Computed values

With r²SCAN, we obtain for CaRb<sub>2</sub>Br<sub>4</sub> [C2/m, monoclinic] a harmonic average of the effective mass of holes over crystal directions of 1.246 mₑ.